DFT results

1. ZnO (P6_3mc, #186), wurtzite structure, under a constant hydrostatic pressure of 4 GPa, in tension along [2-1-10], other stresses relaxed, stress and strain counted from the hydrostatic state: r²SCAN (remark: on a k-mesh that may miss the band edges) theoretical energy gap Eg at tensile strain ε = 0% 1.27 eV, theoretical energy gap Eg at tensile strain ε = 1% 1.25 eV, theoretical energy gap Eg at tensile strain ε = 2.5% 1.24 eV, theoretical energy gap Eg at tensile strain ε = 5% 1.22 eV, theoretical energy gap Eg at tensile strain ε = 7.5% 1.22 eV, theoretical energy gap Eg at tensile strain ε = 10% 1.23 eV
2. Ge (Fd-3m, #227), cleavage along a (111) plane doped with Sn at Ge sites, 1.79 Sn per nm² or 1 per 4 primitive cells of the plane, neutral cell, cut between atomic planes 2.46 Å apart: r²SCAN (remark: on a k-mesh that may miss the band edges) theoretical Eg (rigid opening δ = 0.25 Å) 0.09 eV, theoretical Eg (rigid opening δ = 0.45 Å) 0.00 eV, theoretical Eg (rigid opening δ = 0.6 Å) 0.00 eV, theoretical Eg (rigid opening δ = 0.65 Å) 0.00 eV, theoretical Eg (rigid opening δ = 0.9 Å) 0.00 eV, theoretical Eg (rigid opening δ = 1.4 Å) 0.00 eV
3. BaSnO3 (Pm-3m, #221), cubic perovskite structure, in tension along [111], other stresses relaxed: r²SCAN (remark: on a k-mesh that may miss the band edges; past the first instability in r2SCAN) theoretical energy gap Eg at tensile strain ε = 12.5% 0.08 eV, theoretical energy gap Eg at tensile strain ε = 15% 0.00 eV, theoretical energy gap Eg at tensile strain ε = 17.5% 0.00 eV, theoretical energy gap Eg at tensile strain ε = 20% 0.00 eV, theoretical energy gap Eg at tensile strain ε = 22.5% 0.00 eV, theoretical energy gap Eg at tensile strain ε = 25% 0.00 eV
4. GaN (P6_3mc, #186), cleavage along a (10-10) plane doped with B at Ga sites, wurtzite structure, 1.51 B per nm² or 1 per 4 primitive cells of the plane, neutral cell, cut between atomic planes 1.84 Å apart, with Ga and N outermost on both sides: r²SCAN (remark: on a k-mesh that may miss the band edges) theoretical Eg (rigid opening δ = 0.25 Å) 2.14 eV, theoretical Eg (rigid opening δ = 0.45 Å) 1.97 eV, theoretical Eg (rigid opening δ = 0.65 Å) 1.76 eV, theoretical Eg (rigid opening δ = 0.9 Å) 1.49 eV, theoretical Eg (rigid opening δ = 1.4 Å) 1.06 eV, theoretical Eg (rigid opening δ = 2.2 Å) 0.76 eV
5. GaSb (F-43m, #216), in compression along [110], other stresses relaxed: r²SCAN (remark: on a k-mesh that may miss the band edges) theoretical Eg under 0% compression 0.38 eV, theoretical Eg under 0.8% compression 0.36 eV, theoretical Eg under 2% compression 0.33 eV, theoretical Eg under 4% compression 0.23 eV, theoretical Eg under 6% compression 0.00 eV, theoretical Eg under 8% compression 0.00 eV
6. InP (F-43m, #216), ordered Te-for-P substitution (1 per 8 P sites), neutral In8P7Te cell of symmetry F-43m, in tension along [111], other stresses relaxed: HSE06 on r²SCAN geometries (remark: on a coarse k-mesh that may miss the band edges) Eg at the highest stress reached in r2SCAN (highest filled to lowest empty state, 0 if the impurity supplies carriers) 0.00 eV
7. ZnS (F-43m, #216), in tension along [111], other stresses relaxed: HSE06 on r²SCAN geometries (remark: on a coarse k-mesh that may miss the band edges) band-gap energy at the highest point of the r2SCAN stress–strain curve 2.37 eV
8. ZrO2 (P4_2/nmc, #137), tetragonal structure, in tension along [110], other stresses relaxed: HSE06 on r²SCAN geometries (remark: past the first instability in r2SCAN; on a coarse k-mesh that may miss the band edges) band-gap energy at the highest point of the r2SCAN stress–strain curve 0.21 eV
9. NaCl (Fm-3m, #225), in shear on (001) along [110], other stresses relaxed: HSE06 on r²SCAN geometries (remark: on a coarse k-mesh that may miss the band edges) band-gap energy at the highest point of the r2SCAN stress–strain curve 5.76 eV